Simulation summary

| Crystal | Space group | System | Functional | Remark | Result |
|---|---|---|---|---|---|
| Sb_6/GaAs(110) (clean surface) | - | most stable structure located, not reacted with the substrate | rev-vdW-DF2 | the same calculation in r2SCAN+rVV10 missed its lab check | binding energy per atom against isolated adatoms (positive if bound) 0.85 eV; energy to detach one atom as an isolated adatom 1.34 eV; binding energy per atom against free atoms (positive if bound) 2.95 eV; energy to split into adsorbed clusters of 4 and 2 atoms 1.05 eV; energy to split into adsorbed clusters of 3 and 3 atoms 2.00 eV |
| ClF3 adsorbed on bare InP(110) | - | coverage 0.68 per nm², reacted: split into Cl (on In and P), 2 × F (on In) and F (on P), 3 Cl-F bonds opened | RPBE-D3//r²SCAN+rVV10 | the same calculation in r2SCAN+rVV10 missed its lab check; other products may be lower | reactive adsorption energy from the gas (negative if exothermic) -7.83 eV |
| wet-chemical oxidation of the Ge-Ge bond in the germanium model cluster GeH(GeH$_3$)(OH)-GeH$_3$ by aqueous H$_2$O$_2$ containing HCl | - | 3 additional explicit water molecules, 1 M preassociated etchant, stepwise oxidation | ωB97M-V/SMD//B3LYP-D4 | this method missed its lab check; in ωB97M-V/SMD it lies below a neighboring minimum, so is no barrier from that side | Gibbs energy of the second transition state relative to the separated reactants (H transfer, 25 °C) 25.8 kJ/mol |
| 4H-silicon carbide | - | silicon-site vanadium adjacent to hydrogen at an interstitial site, at the k site of Si, total magnetic moment 1 μ_B for q = -1 and 2 μ_B for q = -2 | HISS | this method missed its lab check | transition level above valence band (-1/-2) 2.57 eV; transition level below conduction band (-1/-2) 1.11 eV |
| interstitial O in amorphous Ga-Zn oxide (Ga:Zn = 1:1) | - | charge 0, as a peroxide ion, with O bonded to Ga at 1.92 Å, Ga at 1.93 Å, and O bonded to Zn at 2.04 Å, Zn at 2.13 Å | r2SCAN | a learned potential made the glass | O-O bond length 1.499 Å; highest harmonic wavenumber of the defect's atoms, with the host held 877 cm-1; mean Bader charge of that O -0.72 e |
| a-In-Zn-O (cation ratio In:Zn = 1:2) | - | O atom (bonded to 2 In and 1 Zn; to 2 In and 2 Zn without the defect; 1.61 Å from the defect) at interstitial H (charge +1; as a hydroxyl; nearest metals Zn at 2.3 Å, In at 2.7 Å, Zn at 2.8 Å, In at 2.9 Å and Zn at 3.0 Å) | r2SCAN | such values missed their lab check; a learned potential made the glass; includes a lasting rearrangement of the glass | quadrupole coupling C_Q of ¹⁷O 3.44 MHz; field-gradient asymmetry η 0.41 |
| niobium trialuminide (NbAl$_3$) | I4/mmm, tetragonal | In$_\text{Al}$ center, most stable of the symmetry-inequivalent sites | r2SCAN | - | Bader charge of In -0.86 e; magnetic moment of In 0 μB; relaxation volume 6.4 Å³; shortest In-Al distance 2.77 Å; shortest In-Nb distance 2.92 Å |
| gaseous Sc(OAc)3 | - | name: tris(acetato)scandium | ωB97X-D3(BJ) | - | zero-point energy 4.220 eV |
| diamond cubic Si | Fd-3m | Ge on Si's site next to Te on Si's site, charge +1, spin 1/2, about C3v symmetry, nucleus: Si with 4 Si at 2.35 to 2.36 Å, 3.61 Å from the atom with the most spin, mean of 3 alike | r²SCAN on HSE06 geometries | probably depends on the cell's size; sensitive to the k-mesh; the isotropic part lacks core polarization | isotropic ²⁹Si hyperfine coupling a -5.35 MHz; axial ²⁹Si hyperfine coupling b (A∥ = a + 2b) 0.28 MHz |
| bare Ni(111) | - | ordered monolayer of the sulfonic acid C4H10O3S (R-SO3H → RSO3* + ½ H2, R = butyl) | rev-vdW-DF2 | this kind of calculation missed its lab check | packing density with the lowest energy per molecule (out of 3.21, 3.85 and 4.81) 3.21 molecules/nm² |
| Ga$_2$O$_3$ with an amorphous structure | - | O atom (bonded to 3 Ga at 1.85 to 2.03 Å), quenched structure 7, no defects | r²SCAN with semicore states | such values missed their lab check; a learned potential made the glass | quadrupole coupling C_Q of ¹⁷O 5.99 MHz |
| isolated W atom adsorbed on Cu(100) covered by two pseudomorphic Zn overlayers | - | - | PBEsol | the same calculation in r2SCAN+rVV10 missed its lab check on metal adatoms; a lower site may have been missed; the adatom is metastable, as it's lower once it enters or rearranges the surface; the adatom is partly embedded, or the surface buckles under it; functionals disagree on its spin; the added element's arrangement is assumed | adsorption energy from the free atom (negative if bound) -4.595 eV |
| HfN | Fm-3m | Br trapped at a vacancy of N | RPBE on rescaled r²SCAN geometries | not checked against measurements; the small cell strains the interstitial, raising its energy | log10 of the vacancies per host atom needed to trap half of the Br (100 °C) -70.3; log10 of the vacancies per host atom needed to trap half of the Br (400 °C) -38.7; log10 of the vacancies per host atom needed to trap half of the Br (800 °C) -24.1 |
| hydroxylated monoclinic HfO2(-111), with 2.3 terminal OH and 2.3 bridging OH per nm² | - | band of the Hf-N stretch of NH bonded to C and Hf (mixed with the skeletal bend at CH bonded to two C; bend of NH bonded to C and Hf; the higher in wavenumber of 2 such; one mode per cell) at the reacting site after the step OH* + aniline → NHPh* + H2O, 1.3 nm² cell | r²SCAN+rVV10 | such values missed their lab check in r2SCAN+rVV10; the product may have lower forms | harmonic wavenumber 597 cm-1; harmonic wavenumber with D in place of H 557 cm-1 |
| a-In-Zn-O (cation ratio In:Zn = 5:1) | - | In atom (bonded to 6 O at 2.04 to 2.42 Å), quenched structure 6, no defects | r²SCAN with semicore states | such values missed their lab check, which had only other elements; a learned potential made the glass | quadrupole coupling C_Q of ¹¹⁵In -312 MHz |
| HZO (HfZrO$_4$) | Pc, monoclinic | Mg$_\text{Hf}$-Ta$_\text{Hf}$ complex, polar orthorhombic phase, Hf and Zr in alternate (001) planes, charge -1, atom: O with 1 Ta at 1.87 Å, 1 Zr at 2.22 Å and 1 Mg at 2.28 Å, 1.9 Å from the defect | PBEsol ΔSCF on r²SCAN geometries | such values missed their lab check | core-level O 1s binding-energy shift (relative to the same site in the perfect crystal) 0.09 eV; core-level O 1s binding-energy shift (relative to the mean over O's sites in the perfect crystal) -0.14 eV |
| sinoite (disilicon dinitride oxide) | - | Al$_\text{Si}$-Al$_\text{Si}$ complex, ground-state configuration in each charge state | DD-r²SCAN | the supercell may bias an open shell's anisotropy; not checked against measurements | lowest principal value of the elastic dipole (positive if it expands the crystal) (charge 0) 7.7 eV; middle principal value of the elastic dipole (positive if it expands the crystal) (charge 0) 12.2 eV; highest principal value of the elastic dipole (positive if it expands the crystal) (charge 0) 17.0 eV |
| HCl/In$_2$O$_3$(111) (bixbyite phase, coverage 6.8 nm⁻², clean starting surface) | - | cell area 1.78 nm² | r²SCAN+rVV10 | a rebuilt layer, which a real surface needn't reach | mean Bader charge before the modification (lifted surface O bonded to 1 H of the added atoms) -1.26 e; mean Bader charge after the modification (lifted surface O bonded to 1 H of the added atoms) -1.27 e; mean length of the intact back bonds to In before the modification (lifted surface O bonded to 1 H of the added atoms) 2.146 Å; mean length of the intact back bonds to In after the modification (lifted surface O bonded to 1 H of the added atoms) 2.107 Å |
| XeF2 adsorbed on bare rutile TiO2(110) | - | coverage 0.87 per nm², reacted: split into Xe (on Ti) and 2 × F (on Ti), 2 Xe-F bonds opened | r²SCAN+rVV10 | not checked against measurements; depends on the slab's thickness; other products may be lower | reactive adsorption energy from the gas (negative if exothermic) -1.92 eV |
| Mg substituting for Ru at the coincidence interface of RuAl(110) with O-terminated α-quartz SiO2(0001) | - | one solute atom per 1.26 nm², matched at 10:6 surface cells, rotated by 0°, SiO2 strained by 1.1% and -1% | RPBE | not checked against measurements; an idealized interface, with no sites tried inside the SiO2; the partner has distorted; the host has moments that may be an artifact; the interface was relaxed in a higher electronic state | segregation energy from a substitutional site in bulk RuAl (negative if bound) (most stable site) -3.03 eV |
| Cl-modified Al(100) (12.6 Cl nm⁻² added to the bare surface) | - | recoil ejection of AlCl from the surface, kick along the outward normal to the group fragment of 1 Al and 1 Cl as a whole with ligands that it shared with its neighbours, which has 4 Al-Al and 1 Cl-Al bonds to the surface and whose Al lies 3.74 Å below the highest atom, 1.27 nm² cell at 0 K, one trajectory after a recoil of 5.922 eV | r²SCAN molecular dynamics | - | gain in potential energy (at 13.66 fs) 0.85 eV; gain in potential energy (at 27.33 fs) 1.80 eV; gain in potential energy (at 40.22 fs) 2.29 eV; gain in potential energy (at 59.1 fs) 2.63 eV; gain in potential energy (at 74.43 fs) 2.74 eV; gain in potential energy (at 94.52 fs) 2.88 eV |
| aluminum nitride (AlN) | - | Se$_\text{N}$ center, charge 0, spin 1/2, about Cs symmetry, nucleus: Al with 4 N at 1.86 to 1.90 Å, 4.96 Å from the atom with the most spin, mean of 2 alike | HSE06 | the isotropic part lacks core polarization | isotropic ²⁷Al hyperfine coupling a 39.7 MHz; axial ²⁷Al hyperfine coupling b (A∥ = a + 2b) 1.53 MHz |
| ruthenium monosilicide (RuSi) | Pm$\bar{3}$m, cubic | Ge$_\text{i}$ diffusion | PBEsol on r²SCAN geometries | not checked against measurements | migration barrier (within the (100) plane) 0.78 eV; migration barrier (in all three dimensions) 0.78 eV; solution energy at the highest saddle (against bulk Ge) 8.12 eV; energy of the true interstitial above the lowest form, where it takes a host atom's site 0.53 eV; migration barrier as a true interstitial, never resting on a host atom's site 0.49 eV |
| HfO$_2$ (polar orthorhombic, No. 29) doped with Gd on 12.5% of cation sites and F on 6.25% of anion sites | - | unstressed, a single quasi-random Hf$_{28}$Gd$_4$O$_{60}$F$_4$ supercell, uniform P reversal in which polar and spacer layers trade places | r²SCAN+rVV10 | not checked against measurements; another path to the same state is lower | switching barrier 114.1 meV per formula unit |
| hydroxylated monoclinic ZrO2(-111), with 4.5 bridging OH per nm² | - | reaction O-H* + AlEt3 → O-AlEt2* + C2H6 (first ligand exchange), 1.33 nm² cell | HSE06-D3(BJ)//r²SCAN+rVV10 | not checked against measurements | reaction energy (from the separated reactants to the separated products) -3.61 eV; reaction energy (from the separated reactants to the adsorbed products, before desorption) -3.89 eV; desorption energy of the gaseous product 0.28 eV |
| amorphous In-Ga-Zn oxide (In:Ga:Zn = 1:2:1) | - | Ga atom (bonded to 5 O; 3.34 Å from the defect) at an O vacancy holding one H (charge +1; as H on metal; the missing O was bonded to 2 In, 1 Ga and 1 Zn; nearest metals Zn at 2.0 Å, In at 2.2 Å, In at 2.3 Å, Ga at 2.5 Å and In at 3.3 Å) | HSE06 on r²SCAN geometries | such values missed their lab check; a learned potential made the glass | quadrupole coupling C_Q of ⁷¹Ga 13.7 MHz |
| hydroxylated hexagonal La2O3(0001), with 10.0 OH per nm² | - | band of the symmetric C-H stretch of CH3 bonded to Si (3 modes per cell) at the reacting site after the step O-H* + SiMe3(NMe2) → O-SiMe3* + HNMe2, 1.2 nm² cell | r²SCAN+rVV10 | not checked against measurements; one of several forms of this termination; the product may have lower forms | infrared intensity (per cell, field normal to the surface) 1.9 km/mol |
| zinc-blende-type GaN alloyed with Zn and Sn at cation fractions of 16.7% and 16.7%, respectively | - | σ = 0, single SQS configuration, Ga$_{32}$Zn$_8$Sn$_8$N$_{48}$ | r²SCAN+rVV10 | not checked against measurements | lattice constant a 4.577 Å |
| amorphous Ga-Zn oxide (Ga:Zn = 1:2) | - | Zn atom (bonded to 4 O at 1.86 to 2.03 Å), defect-free, quenched sample 4 | r²SCAN with semicore states | such values missed their lab check; a learned potential made the glass; the sign means little, as η is near 1 | quadrupole coupling C_Q of ⁶⁷Zn 31.1 MHz |
| otherwise H-covered Ge(001) with a (2×1) reconstruction | - | reaction BCl3(g) → BCl2* + Cl* (dissociative adsorption; BCl2 goes to the Ge atom and Cl to the Sn atom) at the two atoms of one dimer (bare Ge and bare Sn), surface supercell of 2.56 nm² | HSE06-D3(BJ)//r²SCAN+rVV10 | not checked against measurements | adsorption energy before reaction (negative if bound) -0.86 eV; reaction energy (from the separated reactants to the product) -1.57 eV |
| near-interface Ge dangling bond with three Ge back-bonds at GeO$_2$/Ge(001) | - | 1.5 Å into the Ge from interface 2, total charge -1, reaction: Ge-H + H in a bond of the channel → bare Ge + H2 | r²SCAN + transition-state theory with a kT/h prefactor | one path at one site in one model; the bonds that change differ from those named; may include a change elsewhere in the stack; an end point may not be fully relaxed; the products have a lower arrangement; not checked against measurements | log10 of the zero-point-corrected reverse rate per second (at 125 °C) -3.0; log10 of the zero-point-corrected reverse rate per second (at 400 °C) 3.7 |
| β-Si3N4 | P63/m | Cd on Si's site, charge -2 | PBEsol | its small supercell probably lowers the symmetry | on-site force constant of Cd (softest direction) 13.8 eV/Å²; on-site force constant of Cd (intermediate direction) 16.8 eV/Å²; on-site force constant of Cd (stiffest direction) 21.0 eV/Å² |